HSE06 predicts that a neutral vacant Sn site (site 1 of 2) in rhombohedral LiSbSn₂O₆ (R3, rhombohedral) (30-atom simulation cell) (remark: doubtful) has a cell spin magnetic moment of 0.500 μB and a largest local spin magnetic moment μ_spin of 0.086 μB. PBE predicts that a neutral vacant Sc site (site 1 of 4) in monoclinic Sc₄InAlN₆ (Cm, monoclinic) (36-atom simulation cell) (remark: doubtful: the moment doesn't fit the electron count, so bands are partly filled on this k-mesh) has a cell spin magnetic moment of 1.891 μB and a largest local spin magnetic moment μ_spin of 0.294 μB. PBEsol gives C-site B in trigonal Na₂PdC₂ (P-3m1, trigonal) (ε_biaxial = -1.2%, strain plane (0001) in the ordered-cell basis, B doping level 8.33%) a cell spin magnetic moment of 1 μB and a largest local spin magnetic moment μ_spin of 0.204 μB. optB88-vdW gives Bi-site Ti (site 1 of 2) in rhombohedral Bi₂GaAlO₆ (R3, rhombohedral) (1 in every 8 substituted) a cell spin magnetic moment of 1 μB and a largest local spin magnetic moment μ_spin of 0.864 μB. LDA gives a neutral Ti-on-Sr antisite in cubic SrTiO3 (Pm-3m) (35-atom cell) (remark: doubtful: the moment doesn't fit the electron count, so bands are partly filled on this k-mesh) a cell spin magnetic moment of 1.777 μB and a largest local spin magnetic moment μ_spin of 1.298 μB. PBE predicts that O-site N in orthorhombic ZrO₂ (Ccce, orthorhombic) (biaxial ε_∥ = -3.6% on (110), 12.5% N) has a cell spin magnetic moment of 1 μB and a largest local spin magnetic moment μ_spin of 0.511 μB. LDA gives Sb substituting for Ge (site 5 of 5) in GeC (Cm) (1 in 15) (remark: doubtful) a cell spin magnetic moment of 0.000 μB and a largest local spin magnetic moment μ_spin of 0.000 μB. LDA+U predicts that F-site O (site 5 of 5) in monoclinic NaCoZr₂F₁₁ (C2/m, monoclinic) (9.09% O doping) has a cell spin magnetic moment of 4 μB and a largest local spin magnetic moment μ_spin of 3.166 μB.